DFT results

DFT (r2SCAN) run on ScNbO4 (Cmmm) finished: energy separation between the two highest valence bands = 0.51 eV
r²SCAN+rVV10 run on Ba₃Sb₄ (Fdd2) finished: energy separation between the two highest valence bands = 0.00 eV
r²SCAN+rVV10 run on KSbTeSe (P3m1) finished: energy separation between the two highest valence bands = 0.68 eV
r²SCAN+rVV10 run on Rb6SnCl8 (R-3) finished: energy separation between the two highest valence bands = 1.12 eV
DFT (r2SCAN) run on Cu₃TaSe₂S₂ (Cmm2) finished: energy separation between the two highest valence bands = 0.00 eV
r²SCAN+rVV10 run on C8H7BrO4 (P21/c) finished: energy separation between the two highest valence bands = 0.00 eV
r²SCAN+rVV10 run on Sn(SCN)₂ (P-1) finished: energy separation between the two highest valence bands = 0.01 eV
DFT (r2SCAN) run on TlVO₃ (Pbcm) finished: energy separation between the two highest valence bands = 0.00 eV
DFT (r2SCAN) run on LiThNS (P4/nmm) finished: energy separation between the two highest valence bands = 0.64 eV
r²SCAN+rVV10 run on K₅CaTaP₄ (Cc) finished: energy separation between the two highest valence bands = 0.00 eV
DFT (r2SCAN) run on LiHoF₄ (I4₁/a) finished: energy separation between the two highest valence bands = 0.00 eV
r²SCAN+rVV10 run on RbCaBiBr6 (P312) finished: energy separation between the two highest valence bands = 0.28 eV
DFT (r2SCAN) run on BaSrPdO₃ (C2/m) finished: energy separation between the two highest valence bands = 0.04 eV
DFT (r2SCAN) run on KNaMnH₉ (Pnma) finished: energy separation between the two highest valence bands = 0.00 eV
DFT (r2SCAN) run on K7SrLu2B15O30 (R32) finished: energy separation between the two highest valence bands = 0.00 eV
r²SCAN+rVV10 run on As₂S₃O₁₂ (P2₁/c) finished: energy separation between the two highest valence bands = 0.00 eV
r²SCAN+rVV10 run on MgCd₅P₂Cl₆ (P-3m1) finished: energy separation between the two highest valence bands = 0.04 eV
r²SCAN+rVV10 run on RbScIn₂Cl₆ (R-3) finished: energy separation between the two highest valence bands = 0.11 eV
r²SCAN+rVV10 run on C₁₃H₁₃F₃N₂O₂ (P-1) finished: energy separation between the two highest valence bands = 0.05 eV
DFT (r2SCAN) run on SrSnTeO₆ (P-31c) finished: energy separation between the two highest valence bands = 0.00 eV
r²SCAN+rVV10 run on Sb2TeS2 (R-3m) finished: energy separation between the two highest valence bands = 0.27 eV
DFT (r2SCAN) run on Li₂ZnGeF₆ (R3) finished: energy separation between the two highest valence bands = 1.96 eV
DFT (r2SCAN) run on RbSrH₂F (P4/mmm) finished: energy separation between the two highest valence bands = 0.00 eV
DFT (r2SCAN) run on LuTaO₄ (P2₁/c) finished: energy separation between the two highest valence bands = 0.00 eV
DFT (r2SCAN) run on CaZnSnF₆ (P312) finished: energy separation between the two highest valence bands = 2.14 eV
DFT (r2SCAN) run on SrInF₅ (C2/c) finished: energy separation between the two highest valence bands = 0.07 eV
DFT (r2SCAN) run on RbYHgO₃ (P2₁/m) finished: energy separation between the two highest valence bands = 0.01 eV
r²SCAN+rVV10 run on BS (P-3m1) finished: energy separation between the two highest valence bands = 1.64 eV
r²SCAN+rVV10 run on K3Sb (P63/mmc) finished: energy separation between the two highest valence bands = 0.00 eV
DFT (r2SCAN) run on CdSc₂S₄ (Fd-3m) finished: energy separation between the two highest valence bands = 0.00 eV
DFT (r2SCAN) run on Tl₂Ag₃(PO₄)₃ (C2/c) finished: energy separation between the two highest valence bands = 0.00 eV
DFT (r2SCAN) run on Mg3TeO6 (R3) finished: energy separation between the two highest valence bands = 0.00 eV